Compound  Space group  System  Theory  Surface formation energy [J/m2]
monoclinic CaGeO$_{8}$P$_{2}$  No. 12  (101) slab, outermost layer 2 O, subsurface 2 O and P  r²SCAN  0.75
AgInS2  Pna21  (110) surface, ending in AgS over AgS and InS  r²SCAN  0.53
Y2Pd  Pnma  (010) surface, ending in Y2Pd over Y2Pd  r²SCAN  1.10
triclinic CrF$_{6}$Si  No. 2  (10-1) slab, outermost layer F, subsurface F and F  r2SCAN+U  0.35
Sr3Sn2O7  Cmcm  (111) surface, ending in half a plane of Sr over O  r²SCAN  1.17
tetragonal Au$_{2}$InTm$_{2}$  No. 127  (110) slab, outermost layer half a plane of In, subsurface Tm  r²SCAN  1.30
MgCo2Si  P4/mmm  (110) surface, ending in MgCo2Si over MgCo2Si  r²SCAN  1.71
hexagonal Cl$_{3}$CsNi  No. 194  (10-10) slab, outermost layer Cs, subsurface Cl  r2SCAN+U+rVV10  0.23